Compound; Symmetry; System; Functional; Remark; Result
CH2CNHCH2/Rh(111); -; -; r2SCAN+rVV10//rev-vdW-DF2; "the same calculation in rev-vdW-DF2 missed its lab check; the slab's lower magnetic state isn't used"; E_form (ref. CH4(g), NH3(g), H2(g)) 2.75 eV
Cu2O(100) with 5.6 bridging OH per nm² (a model of copper's native oxide), carrying the product of O-H* + Ru(PhEt)(Et-chd) → O-Ru(PhEt)(Et-chd·H)*; -; reaction Ru(PhEt)(Et-chd·H)* + H2 → RuH(PhEt)(Et-chd·H)* + H* (with that H on an atom that held the fragment), 1.43 nm² cell, gas at 10 Pa; transition-state theory on optB88-vdW//r2SCAN+rVV10; "not checked against measurements; a lower path may exist; with estimated vibrations"; log10 of the forward rate constant from the adsorbed state (s⁻¹) at 250 °C 0.3
substrate-free 1L 2H-MoS2 with one C adatom; -; -; rev-vdW-DF2; "the same atoms are lower as another defect; not checked against measurements"; formation energy when neutral (from graphite) 5.44 eV
cleavage of the Ge–O bond by HF in water for the Ge(OH)3-OSiH3 cluster model of oxidized SiGe; -; 3 further explicit waters, etchant at 1 mol/L, associative path; ωB97M-V/C-PCM//B3LYP-D4; this method missed its lab check; "ΔG‡ at 25 °C (maximum rise in G from the reactants or any prior minimum) 38.4 kJ/mol; decadic logarithm of the Eyring–Polanyi rate per bond in s⁻¹ at 25 °C with etchant at 1 mol dm⁻³ 6.1"
vacant O site near the boundary between a nitrided SiO2 film and the polar faces of the 4H polytype of SiC; -; 4.6 Å into the amorphous SiO2 from interface 1, the Si face, (0001), of 4H-SiC against nitrided SiO2, at a site bonded to 2 Si; TASK; "one site in one model; the same calculation in HSE06 missed its lab check"; "effective correlation energy U_eff at charge state +1 -0.93 eV; effective correlation energy U_eff at charge state 0 4.79 eV"
Ge–Ge bond-breaking reaction between OH⁻ and GeH(GeH3)(SiH3)-GeH3, a cluster model for SiGe, in water; -; 3 further explicit waters, etchant at 1 mol/L, direct path with no adduct; B3LYP-D4/C-PCM; "this method missed its lab check; ωB97M-V's barriers for Ge and SiGe are far above those from measured etch rates"; Gibbs free energy at 25 °C of the upper point relative to the lower point (points taken from the ωB97M-V barrier) 116.0 kJ/mol
Ta(NH2)(HI)I2 on N-terminated ε-TaN(10-11); -; -; rev-vdW-DF2; "this method missed its lab check; some starts fell apart, so it may be short-lived"; ΔE_form (ref. Ta(s), HI(g), NH3(g), H2(g)) -5.89 eV
Cu self-diffusion along the coincidence interface of Cu(111) with C-terminated 3C-SiC(-1-1-1); -; matched at 13:9 surface cells, rotated by 13.9°, SiC strained by -1.4% and -1.4%; DFT-PBEsol; "the same calculation in r2SCAN missed its lab check; an idealized interface; may depend on the cell's width"; activation energy difference relative to bulk diffusion, along the easiest direction -0.78 eV
hexagonal pentatitanium trisilicide; No. 193; vacancy-mediated migration of Sn, on Ti's site, paired with a vacancy of Ti; optB86b-vdW on r2SCAN geometries; "the same calculation in r2SCAN missed its lab check; an upper bound"; activation energy of diffusion at a fixed vacancy concentration 2.18 eV
Mo on W's site beside O on Se's site in free-standing monolayer 2H-WSe2; -; -; rev-vdW-DF2; -; preferred charge state when the Fermi level lies at the middle of the band gap 0.00 e
amorphous In-Ga-Zn-O (In:Ga:Zn = 1:1:2); -; "O atom (bonded to 1 Ga and 2 Zn; 3.16 Å from the defect) at interstitial H (charge -1; as a hydroxyl; nearest metals Zn at 2.5 Å, Zn at 2.6 Å, Ga at 2.9 Å, In at 3.4 Å and Ga at 3.5 Å)"; DFT-r2SCAN; "such values missed their lab check; a learned potential made the glass; metals trap two of the electrons, and in HSE06 such forms are almost never as stable as charge +1; the sign means little, as η is near 1"; "electric quadrupole coupling constant C_Q of the O-17 nucleus -4.40 MHz; asymmetry parameter η of the electric field gradient tensor 0.99"
amorphous In2O3; -; "In atom (bonded to 6 O; to 5 O without the defect; 2.58 Å from the defect) at interstitial H (charge +1; as a hydroxyl; nearest metals In at 2.5 Å, In at 2.6 Å, In at 2.7 Å, In at 2.7 Å and In at 2.7 Å)"; DFT-r2SCAN; "not checked against measurements; a learned potential made the glass; without the cell's charged background, about 0.2 eV higher per unit of positive charge; with the core hole its sign may differ"; "initial-state chemical shift of the In 1s binding energy from its mean in the defect-free film -0.10 eV; initial-state indium 1s core-electron binding energy minus that of the same atom without the defect -0.21 eV"
α-cristobalite SiO2(101) surface with 4.9 single silanol groups per nm²; -; "C atom (in CH3Cl3MoO; bonded to 3 H and O) of the adsorbed product of the step O-MoCl4* + MeOH → O-MoCl3(OMe)* + HCl (earlier: MoCl5 binds at O-H and loses Cl as HCl), coverage 0.61 per nm²"; HSE06 ΔSCF on r2SCAN+rVV10 geometries; "not checked against measurements; the product may have lower forms"; C 1s binding energy shift relative to C bonded to 3 H and O in gas-phase methanol -0.04 eV
amorphous In-Ga-Zn-O (In:Ga:Zn = 1:1:4); -; "O atom (bonded to 1 In and 3 Zn; 3.97 Å from the defect) at an O vacancy (charge 0; the missing O was bonded to 1 In, 1 Ga and 1 Zn; nearest metals Ga at 1.4 Å, In at 1.8 Å, Zn at 2.5 Å, In at 3.5 Å and In at 3.5 Å)"; HSE06 on r2SCAN geometries; "such values missed their lab check; a learned potential made the glass"; electric quadrupole coupling constant C_Q of the O-17 nucleus -2.76 MHz
hcp Ru(0001) / one sheet of h-BN / hcp Ru(0001) junction; -; listed from the bottom up, matched at 13:16:13 surface cells, strained by up to 1.4%, each crystal's close-packed rows turned from the last one's by 14° then 14°, taking the sheet's zigzag rows; vdW-DF-cx; "the same calculation in r2SCAN missed its lab check; an idealized interface; a layer is distorted or partly rebuilt"; work of adhesion (between the h-BN and the upper Ru) 1.11 J/m²
gas-phase reaction Ta(NEtMe)5 + HF → TaF(NEtMe)4 + HNEtMe; -; -; PBE0-D3(BJ); not checked against measurements; "ΔH_rxn at 298 K -114.7 kJ/mol; entropy change of the reaction at 298 K and 1 bar 65 J/(mol K)"